Simulation summary

- W on Hf's site near the interface of monoclinic HfO2(001) on amorphous SiO2, 1.1 Å into monoclinic HfO2 from interface 2, site bonded to 7 O: TASK (remark: one site in one model; a metastable level in HSE06; includes a wider rearrangement of the stack; the same calculation in HSE06 missed its lab check) ε(0/-2) − E_VBM (monoclinic HfO2) 4.82 eV